DFT results

bare W(110), reaction C2H5O* → C2H5* + O* at a full inhibitor layer of ethanol (bound by EtOH → C2H5O* + ½ H2; 6.7 per nm²), 1.48 nm² cell | r2SCAN+rVV10 | O-C distance at the transition state (a bond that the reaction breaks): 1.98 Å | lower bound on the transition state's imaginary frequency: 695 cm-1 | zero-point correction to the activation barrier: -0.10 eV